Simulation summary

Task: estimate the DFT-r2SCAN result for C2TiW(10-13) (space group #194).
Answer: surface energy 2.88 J m-2

Q: What does DFT-r2SCAN give for CuVF6 (space group P-1)?
A: The site magnetic moment (max.) is 0.75 μB and the magnetization is 0.00 T.

Q: What does DFT-r2SCAN give for Mg3N2 (magnesium nitride) (space group #167) (NM calculation)?
A: The E_form is -0.87 eV/atom.
As measured, Mg3N2 (Ia-3) has a formation enthalpy of -461.8 kJ/mol (298 K).

Q: What does DFT-r2SCAN give for baddeleyite-type titanium dioxide(0 0 1)?
A: The surface energy is 1.11 J m-2.
In the lab, TiO2 (rutile, P42/mnm) shows a mean surface energy of 2.2 J/m² (anhydrous surface).

Q: What does r²SCAN+U give for NiTeO3 (space group Pnma)?
A: The E_form is -1.18 eV/atom.

Task: estimate the r²SCAN+U result for O5TaU (space group #57).
Answer: E_form -3.34 eV/atom

Task: estimate the DFT-r2SCAN result for CNZr2 (space group #194).
Answer: calculated density 6.73 g cm⁻³, decomposition energy ΔEd (compound minus competing phases) 186 meV atom⁻¹, atomisation energy per atom 7.29 eV/atom and density of states at the Fermi level 0.29 per eV per atom

Q: What does r²SCAN+D4 give for S7TeW4 (space group #160)?
A: The volume is 19.5 A^3/atom.